{"compound": "Rb2Al2BiAsH2", "space_group": "Pc", "system": "2:2 superlattice", "method": "r2SCAN", "E_form [eV per atom]": -0.5}
{"compound": "NbVReMoB4", "space_group": "Cm", "system": "1:1 superlattice", "method": "PET-OMAD-S (machine-learned potential)", "E_form [eV per atom]": -0.6}
{"compound": "HfZrCu2SnSiP2", "space_group": "P-4m2", "system": "2:2 superlattice", "method": "PET-MAD-S 1.6 (machine-learned potential)", "E_form [eV per atom]": -0.6}
{"compound": "Zr2C", "space_group": "P-3m1", "method": "r2SCAN", "E_form [eV per atom]": -0.7}
{"compound": "ordered IrSn0.5Ge0.5", "space_group": "P-6m2", "system": "1:1 superlattice", "method": "r2SCAN", "E_form [eV per atom]": -0.2}
{"compound": "monoclinic Cu2GeS3", "space_group": "Cc", "method": "PBEsol", "E_form [eV per atom]": -0.4, "experimental value": "formation enthalpy -0.3691 eV/atom (298 K, EMF)"}
{"compound": "Sc2Ti2GaGe", "space_group": "P4/nmm", "system": "2:2 superlattice", "method": "PBEsol", "E_form [eV per atom]": -0.6}
{"compound": "Ba2Au3Al4As", "space_group": "P-4m2", "method": "r2SCAN", "E_form [eV per atom]": -0.7}
{"compound": "ScNi4Au", "space_group": "F-43m", "method": "WC", "remark": "doubtful: it includes the strain energy of another functional's geometry", "E_form [eV per atom]": -0.4}
{"compound": "Mg2Sn2SbPAs2", "space_group": "P1", "system": "1:1 superlattice", "method": "SCAN", "remark": "doubtful: it includes the strain energy of another functional's geometry", "E_form [eV per atom]": -0.3}
{"compound": "BaCoRhAsP", "space_group": "C222", "system": "1 + 1 superlattice", "method": "PBEsol", "E_form [eV per atom]": -0.8}
{"compound": "ScNbN2", "space_group": "P63/mmc", "method": "RPA@r²SCAN", "E_form [eV per atom]": -1.8}
{"compound": "Zr4Co4NiPd", "space_group": "Pmmm", "system": "1:1 superlattice", "method": "LDA", "remark": "doubtful: it includes the strain energy of another functional's geometry", "E_form [eV per atom]": -0.4}
{"compound": "WMoP2Br2", "space_group": "P3m1", "method": "SevenNet-0+D3(BJ) (machine-learned potential)", "remark": "doubtful: it relaxed to a cell whose proportions differ from the given one's by over 8%", "E_form [eV per atom]": -0.5}
{"compound": "Ti5V", "space_group": "P-62m", "method": "revTPSS", "remark": "doubtful: it includes the strain energy of another functional's geometry", "E_form [eV per atom]": 0.1}
{"compound": "HfZrTiAlN", "space_group": "Pmma", "system": "2 + 2 superlattice", "method": "HSE06", "E_form [eV per atom]": -1.0}